First-principles data

[PBEsol on r2SCAN geometries] Mo2N (I41/amd), dissolved W, rich limits set by the pure elements or spontaneous vacancies, ignoring other compounds (remark: not checked against measurements; the host's order may not be its lowest; the perfect host can distort, which makes this less sure; a lower, rearranged form of the interstitial may be missing; this route is in doubt): equilibrium activation energy of diffusion as an interstitial, from its most stable site (Mo-rich) = 8.14 eV, equilibrium activation energy of diffusion as an interstitial, from its most stable site (N-rich) = 8.43 eV
[RPBE on r2SCAN geometries] cubic TaC (Fm-3m), Co dissolved, rich limits from the elemental reference phases or the onset of spontaneous vacancy formation, neglecting secondary compound phases (remark: not checked against measurements): equilibrium activation energy of diffusion as an interstitial, from its most stable site (Ta-rich) = 4.60 eV, equilibrium activation energy of diffusion as an interstitial, from its most stable site (C-rich) = 5.02 eV
[r²SCAN] Ti2N (P42/mnm), dissolved Co, rich limits set by the pure elements or spontaneous vacancies, ignoring other compounds (remark: not checked against measurements): equilibrium activation energy of diffusion as an interstitial, from its most stable site (Ti-rich) = 1.52 eV, equilibrium activation energy of diffusion as an interstitial, from its most stable site (N-rich) = 3.03 eV
[PBEsol on r2SCAN geometries] tetragonal WSi2 (I4/mmm), Ti dissolved, rich limits from the elemental reference phases or the onset of spontaneous vacancy formation, neglecting secondary compound phases (remark: not checked against measurements; may not be converged with the cell's size; this route is in doubt): equilibrium activation energy of diffusion as an interstitial, from its most stable site (W-rich) = 7.99 eV, equilibrium activation energy of diffusion as an interstitial, from its most stable site (Si-rich) = 9.33 eV
[RPBE on r2SCAN geometries] cubic CoSi2 (Fm-3m), Mo dissolved, rich limits from the elemental reference phases or the onset of spontaneous vacancy formation, neglecting secondary compound phases (remark: not checked against measurements): equilibrium activation energy of diffusion as an interstitial, from its most stable site (Co-rich) = 2.93 eV, equilibrium activation energy of diffusion as an interstitial, from its most stable site (Si-rich) = 2.69 eV
[r²SCAN] hexagonal HfB2 (P6/mmm), Ru dissolved, rich limits from the elemental reference phases or the onset of spontaneous vacancy formation, neglecting secondary compound phases (remark: not checked against measurements; may not be converged with the cell's size; this route is in doubt): equilibrium activation energy of diffusion as an interstitial, from its most stable site (Hf-rich) = 7.66 eV, equilibrium activation energy of diffusion as an interstitial, from its most stable site (B-rich) = 10.71 eV
[optB86b-vdW on r2SCAN geometries] MoSi2 (I4/mmm), dissolved Sn, rich limits set by the pure elements or spontaneous vacancies, ignoring other compounds (remark: not checked against measurements; may not be converged with the cell's size; a lower, disordered structure isn't counted; this route is in doubt): equilibrium activation energy of diffusion as an interstitial, from its most stable site (Mo-rich) = 8.05 eV, equilibrium activation energy of diffusion as an interstitial, from its most stable site (Si-rich) = 7.36 eV
[PBEsol on r2SCAN geometries] TiC (Fm-3m), dissolved Cu, rich limits set by the pure elements or spontaneous vacancies, ignoring other compounds (remark: not checked against measurements): equilibrium activation energy of diffusion as an interstitial, from its most stable site (Ti-rich) = 5.01 eV, equilibrium activation energy of diffusion as an interstitial, from its most stable site (C-rich) = 4.34 eV
[RPBE on r2SCAN geometries] TaN (P-6m2), dissolved Mo, rich limits set by the pure elements or spontaneous vacancies, ignoring other compounds (remark: not checked against measurements; a lower, disordered structure isn't counted; this route is in doubt): equilibrium activation energy of diffusion as an interstitial, from its most stable site (Ta-rich) = 13.51 eV, equilibrium activation energy of diffusion as an interstitial, from its most stable site (N-rich) = 15.40 eV
[PBEsol on r2SCAN geometries] ZrC (Fm-3m), dissolved Cu, rich limits set by the pure elements or spontaneous vacancies, ignoring other compounds (remark: not checked against measurements): equilibrium activation energy of diffusion as an interstitial, from its most stable site (Zr-rich) = 4.39 eV, equilibrium activation energy of diffusion as an interstitial, from its most stable site (C-rich) = 3.42 eV
[r²SCAN] cubic ZrN (Fm-3m), Pt dissolved, rich limits from the elemental reference phases or the onset of spontaneous vacancy formation, neglecting secondary compound phases (remark: not checked against measurements): equilibrium activation energy of diffusion as an interstitial, from its most stable site (Zr-rich) = 7.81 eV, equilibrium activation energy of diffusion as an interstitial, from its most stable site (N-rich) = 7.41 eV
[RPBE on r2SCAN geometries] hexagonal MoC (P-6m2), Ru dissolved, rich limits from the elemental reference phases or the onset of spontaneous vacancy formation, neglecting secondary compound phases (remark: not checked against measurements): equilibrium activation energy of diffusion as an interstitial, from its most stable site (Mo-rich) = 8.81 eV, equilibrium activation energy of diffusion as an interstitial, from its most stable site (C-rich) = 9.17 eV
[PBEsol on r2SCAN geometries] tetragonal Ta (P4_2/mnm), Cu dissolved (remark: the same calculation in r2SCAN missed its lab check): equilibrium activation energy of diffusion as an interstitial, from its most stable site = 3.16 eV
[r²SCAN] MoN (Pnma), dissolved Ru, rich limits set by the pure elements or spontaneous vacancies, ignoring other compounds (remark: not checked against measurements; the perfect host can distort, which makes this less sure; this route is in doubt): equilibrium activation energy of diffusion as an interstitial, from its most stable site (Mo-rich) = 8.06 eV, equilibrium activation energy of diffusion as an interstitial, from its most stable site (N-rich) = 9.09 eV
[optB86b-vdW on r2SCAN geometries] trigonal V2N (P-31m), Cu dissolved, rich limits from the elemental reference phases or the onset of spontaneous vacancy formation, neglecting secondary compound phases (remark: not checked against measurements): equilibrium activation energy of diffusion as an interstitial, from its most stable site (V-rich) = 3.04 eV, equilibrium activation energy of diffusion as an interstitial, from its most stable site (N-rich) = 4.68 eV
[RPBE on r2SCAN geometries] hexagonal Ti5Si3 (P6_3/mcm), W dissolved, rich limits from the elemental reference phases or the onset of spontaneous vacancy formation, neglecting secondary compound phases (remark: not checked against measurements): equilibrium activation energy of diffusion as an interstitial, from its most stable site (Ti-rich) = 3.34 eV, equilibrium activation energy of diffusion as an interstitial, from its most stable site (Si-rich) = 4.54 eV
[PBEsol on r2SCAN geometries] hexagonal Ti (P6_3/mmc), Ag dissolved (remark: the same calculation in r2SCAN missed its lab check): equilibrium activation energy of diffusion as an interstitial, from its most stable site = 3.03 eV
[optB86b-vdW on r2SCAN geometries] trigonal Ta2N (P-31m), Sn dissolved, rich limits from the elemental reference phases or the onset of spontaneous vacancy formation, neglecting secondary compound phases (remark: not checked against measurements): equilibrium activation energy of diffusion as an interstitial, from its most stable site (Ta-rich) = 6.55 eV, equilibrium activation energy of diffusion as an interstitial, from its most stable site (N-rich) = 8.10 eV
[PBEsol on r2SCAN geometries] orthorhombic NiSi (Pnma), W dissolved, rich limits from the elemental reference phases or the onset of spontaneous vacancy formation, neglecting secondary compound phases (remark: not checked against measurements): equilibrium activation energy of diffusion as an interstitial, from its most stable site (Ni-rich) = 3.58 eV, equilibrium activation energy of diffusion as an interstitial, from its most stable site (Si-rich) = 4.75 eV
[PBEsol on r2SCAN geometries] TiB2 (P6/mmm), dissolved Ni, rich limits set by the pure elements or spontaneous vacancies, ignoring other compounds (remark: not checked against measurements; may not be converged with the cell's size; this route is in doubt): equilibrium activation energy of diffusion as an interstitial, from its most stable site (Ti-rich) = 5.94 eV, equilibrium activation energy of diffusion as an interstitial, from its most stable site (B-rich) = 6.01 eV
[optB86b-vdW on r2SCAN geometries] orthorhombic TiSi2 (Fddd), Au dissolved, rich limits from the elemental reference phases or the onset of spontaneous vacancy formation, neglecting secondary compound phases (remark: not checked against measurements): equilibrium activation energy of diffusion as an interstitial, from its most stable site (Ti-rich) = 3.28 eV, equilibrium activation energy of diffusion as an interstitial, from its most stable site (Si-rich) = 2.78 eV
[optB86b-vdW on r2SCAN geometries] hexagonal ZrB2 (P6/mmm), Ru dissolved, rich limits from the elemental reference phases or the onset of spontaneous vacancy formation, neglecting secondary compound phases (remark: not checked against measurements; may not be converged with the cell's size; this route is in doubt): equilibrium activation energy of diffusion as an interstitial, from its most stable site (Zr-rich) = 6.89 eV, equilibrium activation energy of diffusion as an interstitial, from its most stable site (B-rich) = 9.76 eV
[r²SCAN] cubic TiN (Fm-3m), Si dissolved, rich limits from the elemental reference phases or the onset of spontaneous vacancy formation, neglecting secondary compound phases (remark: not checked against measurements): equilibrium activation energy of diffusion as an interstitial, from its most stable site (Ti-rich) = 7.68 eV, equilibrium activation energy of diffusion as an interstitial, from its most stable site (N-rich) = 9.89 eV
[r²SCAN] Nb2N (P-31m), dissolved Ru, rich limits set by the pure elements or spontaneous vacancies, ignoring other compounds (remark: not checked against measurements; a lower, disordered structure isn't counted; this route is in doubt): equilibrium activation energy of diffusion as an interstitial, from its most stable site (Nb-rich) = 4.21 eV, equilibrium activation energy of diffusion as an interstitial, from its most stable site (N-rich) = 5.79 eV